| Crystal | Space group | System | expt. | Theory | Remark | Result |
|---|---|---|---|---|---|---|
| TaNbP₂(0 1 0) | Imm2, no. 44 | film thickness 5.0 Å | - | GGA-PBE | doubtful: it includes the strain energy of another functional's geometry | surface energy per unit area 2.78 J m-2 |
| CsRbO2 | Imm2 | (100) surface, 10.5 Å film | - | HSE06@PBE | - | VBM depth below vacuum 3.26 eV |
| WMoSe₂Te₂ | P3m1, no. 156 | vanadium-for-W substitution, 1 of 4 replaced | - | r2SCAN+D3(BJ) | - | length of lattice vector a 3.429 Å; c-axis length 13.43 Å; average distance from the dopant site to its 6 nearest neighbors 2.582 Å; relative change in volume per atom -0.545 % |
| PbGePBr | Pmn2₁, no. 31 | 2D slab, 1 monolayer | - | DFT-LDA | - | VBM depth below vacuum 5.47 eV |
| SnSi₅C₆ | P3m1, no. 156 | P-for-C substitution (P(C)) (site 6 of 6), 1 of 24 replaced | - | PET-OMAD-S (machine-learned potential) | - | substitutional energy 1.08 eV |
| InGa3As3Sb | Cm | - | - | MACE-MPA-0 (machine-learned potential) | - | Debye temperature derived from elastic moduli 242.8 K |
| AgAu3Cd4Sb4 | P-43m | - | - | PET-OMAD-S (machine-learned potential) | - | atomic volume 23.5 Å³ per atom |
| YScAl₂O₆ | R32, no. 155 | - | - | RPBE | - | hole effective mass (harmonic mean over directions) 0.971 mₑ |
| Au | Fm-3m | (111) surface, 16.5 Å film | Au (Fm-3m): mean surface energy 1.41 J/m² (near melting point) | PBEsol+D3(BJ) | doubtful: it includes the strain energy of another functional's geometry | surface energy per unit area 1.76 J m-2 |
| GaBi₂AlO₆ | R3, no. 146 | - | - | PBE0@PBE | - | calculated VBM–CBM gap 4.73 eV |
| SnSiC₂ | P3m1, no. 156 | neutral Sn-on-Si antisite defect (Sn(Si)) (site 3 of 3), 36 atoms per supercell, pure elements as reference | - | BLYP | doubtful: it includes the strain energy of another functional's geometry | formation enthalpy 2.11 eV |
| Co₂AlPb₂ | P-3m1, no. 164 | neutral missing Co atom (V(Co)), 30-atom supercell | - | DFT-LDA | - | avg. 1NN radial relaxation around the defect (+ outward, − inward) 0.013 Å; largest atomic shift in the host crystal 0.141 Å |
| Mg₃ZnCd₂Te₆(0 1 0) | Cm, no. 8 | film thickness 13.6 Å | - | GGA-PBEsol | - | electron affinity χ 3.76 eV |
| MgPbTi₂O₆ | I4mm, no. 107 | - | - | MACE-MPA-0 (machine-learned potential) | - | formation energy per atom -2.69 eV per atom |
| sodium tetrafluoroaurate | I4/mcm, no. 140 | neutral missing F atom (V(F)), 24-atom supercell | - | GGA-PBE | - | net spin magnetisation per cell 1 μB; largest local spin magnetic moment μ_spin 0.514 μB |
| ScBSe₃ | I-4m2, no. 119 | - | - | DFT-LDA | - | calculated VBM–CBM gap 0.00 eV |